Calculated properties

crystal & case & theory & remark & ¹⁷O NMR quadrupolar coupling parameter C_Q [MHz] & quadrupole asymmetry parameter η \\
\hline
low-density a-InGaZnO$_{4}$ (ρ = 5.24 g/cm³) & O atom (bonded to 2 In and 1 Ga; 2.87 Å from the defect) at an O vacancy (charge 0; the missing O was bonded to 2 In and 1 Zn; nearest metals In at 1.8 Å, Zn at 2.1 Å, In at 2.5 Å, Ga at 3.1 Å and Ga at 3.6 Å) & DFT-r2SCAN & such values missed their lab check; a learned potential made the glass & 5.72 & 0.43 \\